Computed values

r2SCAN meta-GGA predicts that a magnesium–sulfur defect pair (Mg_Hf–S_O) in monoclinic HfO2 (defect charge +4, O site with CN = 3, C1 point symmetry) has an average distance between the defect S atom and 2 neighboring O atoms of 1.520 Å and a total spin magnetic moment of 0 Bohr magnetons.